Computed values

formula & symmetry & case & method & remark & result \\
\hline
Bi4Te3Se3 & Cm & - & HSE06 + SOC & - & undoped Seebeck coefficient (second, 900 K) -60 μV/K \\
BiInO3(010) on a MgRh2O4(110) substrate & - & - & r2SCAN+rVV10 with HSE06 band edges & - & conduction offset (film less substrate) -0.21 eV \\
SnGaPdIrSr & P4/nmm & - & DFT (r2SCAN) & - & quadrupole coupling size (Sr) 0.347 MHz; highest NQR line (Sr) 0.058 MHz; field gradient Vzz (Ir) 22.0 ×10²¹ V/m²; field gradient's asymmetry (Ir) 0.00 \\
Se(10-10) on a trigonal GeO2(10-10) substrate & - & - & r2SCAN+rVV10 & - & work of separation 0.25 J/m²; shortest distance across 3.17 Å; interface dipole -0.06 eV \\
cubic perovskite CaCsF3 & - & Ca_i defect, in the growth that favours it most & r2SCAN with HSE06 band edges & - & formation energy with Fermi level in mid gap -0.96 eV \\
MoO3 on ZrNCl & - & - & r2SCAN+rVV10 & - & spacing 2.845 Å; interface dipole 0.009 eV \\
LiNbO3-type ZnTiO3 & R3c & Al on Ti's site, in the growth that favours it most & r2SCAN with HSE06 band edges & further charges may be stable & formation energy with Fermi level in mid gap 0.56 eV \\
BaGa2Se4 & I422 & - & r2SCAN+rVV10 & - & rms displacement along one axis at 0 K (Ba) 0.043 Å; rms displacement along one axis at 0 K (Ga) 0.045 Å; rms displacement along one axis at 0 K (Se) 0.046 Å \\
FeMoO4F & P4/nmm & - & r2SCAN + SOC & - & orbital moments (spins along c, Fe) 0.012 μB; orbital moments (spins along [110], Fe) 0.012 μB \\
CaIr4Sn6 intermetallic & I-42m & 193Ir Mössbauer parameters & DFT (r2SCAN) & - & quadrupole splitting (Ir) 1.09 mm/s; field gradient Vzz (Ir) 6.37 ×10²¹ V/m²; field gradient's asymmetry (Ir) 0.83 \\
BaCa2Te3 & P-3m1 & - & r2SCAN + SOC & - & undoped Seebeck coefficient (c, 900 K) -211 μV/K \\
ordered Sr0.2Ca0.8O & C2/m & N_O defect, site 2c at 0 0 0.5, in the growth that favours it most & r2SCAN with HSE06 band edges & - & formation energy with Fermi level at valence band top (charge +2) -0.41 eV \\